Simulation summary

r2SCAN run on amorphous InGaZnO4 generated with a cooling rate of 3 K/ps, Zn atom (neighbours O at 1.92, 1.93, 2.06 and 2.18 Å; nearest metal Zn at 2.86 Å; 2.28 Å from the defect) at an O vacancy (charge +2; the missing O was bonded to 1 In, 1 Ga and 2 Zn; nearest metals Zn at 2.1 Å, In at 2.2 Å, Zn at 2.3 Å, Ga at 2.6 Å and Ga at 3.6 Å) (remark: not checked against measurements; a learned potential made the glass; includes a lasting rearrangement of the glass; without the cell's charged background, about 0.2 eV higher per unit of positive charge; with the core hole its sign may differ) finished: initial-state chemical shift of the Zn 1s binding energy from its mean in the defect-free film = 0.49 eV, defect-induced initial-state shift in the Zn 1s binding energy of the same atom = 0.80 eV